Computed values

Formula	Space group	Case	Method	Remark	Result
hafnium zirconium titanium oxide (Hf$_{2}$ZrTiO$_{8}$)	No. 12	-	MS2	doubtful	electron effective mass 1.09 electron masses
SnZn$_{6}$SiNF	No. 216	-	GGA-PBEsol	-	lowest optical phonon at the zone centre (negative if imaginary) -143.9 cm⁻¹
Sc4Sb2SiP	P-3m1	-	HSE	-	formation energy -1.09 eV per atom
ZnLi$_{2}$Br$_{2}$I$_{2}$	No. 1	-	HSE	-	electron effective mass 0.39 electron masses
Ga$_{3}$In$_{2}$P$_{4}$Sb	No. 160	-4.5% uniaxial strain along [11-20]	r²SCAN	-	energy relative to the unstrained cell 16.98 meV/atom; uniaxial stress, positive in tension -5.097 GPa
lithium calcium magnesium fluoride (Li$_{2}$CaMgF$_{6}$)	No. 146	-	GGA-PBEsol	-	density 2.882 g/cm³; mean distance to the nearest neighbour 1.959 Å; lattice constant a 5.207 Å; lattice constant c 14.15 Å; mean distance from the F site to its 4 nearest neighbours 2.100 Å
Ba-Pd-Ni-Al compound BaPdNiAl$_{5}$	No. 44	-	GGA-PBEsol	-	density of states within about 0.2 eV of the Fermi level 0.337 states/eV per atom
uranium palladium carbide (U$_{2}$PdC$_{2}$)	No. 139	-	DFT-LDA	-	density of states within about 0.2 eV of the Fermi level 1.981 states/eV per atom; spin polarisation near the Fermi level 62.05 %; shear modulus (Hill average) 43.55 GPa; Young's modulus (Hill average) 120.9 GPa; elastic constant C11 215.2 GPa; elastic constant C12 184.1 GPa